Computed values

- ZrGa2In (No. 123): LDA formation energy per atom -0.41 eV atom⁻¹
- In5PSb4 (I-4): HSE06 formation energy per atom -0.23 eV atom⁻¹
- YZrLi2 (No. 225): rev-vdW-DF2 formation energy per atom 0.33 eV atom⁻¹
- CsLaTe2O8 (No. 164): BEEF-vdW formation energy per atom -1.67 eV atom⁻¹